Computed values

## SiHMe3 adsorbed on hydroxylated bixbyite In2O3(111), with 3.4 bridging OH per nm², adsorbed without dissociation, 0.56/nm²
r2SCAN+rVV10 results
remark: at best metastable, as a reacted form is lower in r2SCAN+rVV10
smallest interatomic distance between non-bonded adsorbate H and surface In atoms: 2.77 angstrom
maximum change in Si–H bond length upon adsorption: 0.013 angstrom